DFT results

MGGAC predicts that CdSnSe2 (P4/mmm, #123) has a density of states within about 0.2 eV of the Fermi level of 0.140 states/eV per atom. mBEEF predicts that YMnSi (P4/nmm, #129) has a density of states within about 0.2 eV of the Fermi level of 0.462 states/eV per atom, a spin polarisation near the Fermi level of -70.93 % and a largest spin moment on one atom of 2.553 μB. GW (G₀W₀@PBEsol) predicts that TiTa2Ru (F-43m) (at 9 GPa) has a density of states within about 0.2 eV of the Fermi level of 0.986 states/eV per atom and a mean Fermi velocity of 4.543 10⁵ m/s. HSE06 hybrid DFT predicts that V2Ir3Mg (P4/mmm, #123) (lattice fixed to that of V2Ir3Al) has a density of states within about 0.2 eV of the Fermi level of 0.647 states/eV per atom.